Formula  Symmetry  System  Functional  Remark  Result
Hf4TaS6Te4  P-3m1  Cl substituting for Te (site 2 of 2), 1 in 16  rev-vdW-DF2  -  N(E) within ~0.4 eV of EF 0.360 states/eV per atom
(11-20)-oriented Mg2HgZnTe4 surface  R3m  4.6 Å slab  DFT-PBE  -  electron affinity χ 3.45 eV
hcp palladium  -  -  DFT-PBEsol  doubtful  N(E) within ~0.4 eV of EF 1.699 states/eV per atom
(11-20)-oriented GeBiTe2 surface  R-3m  6.2 Å slab  DFT-PBEsol  -  surface energy per unit area 0.46 J m-2
(110)-oriented cadmium telluride surface  -  11.7 Å slab  DFT (LDA)  doubtful: it includes the strain energy of another functional's geometry  surface energy per unit area 0.34 J m-2
Al5P3As2  R3m  Sn substituting for As (site 1 of 2), 1 in 8  DFT-PBE  -  lattice parameter a 3.961 Å; lattice constant c 48.97 Å; avg. dopant–NN distance (4 neighbors) 2.613 Å; change in cell volume per atom 1.340 %
(11-20)-oriented CoCu surface  P-6m2  7.4 Å slab  EAM (force field)  -  surface energy per unit area 1.97 J m-2
(100)-oriented ScInN2 surface  C2/m  20.4 Å slab  PET-OMat-S (machine-learned potential)  -  surface energy per unit area 0.83 J m-2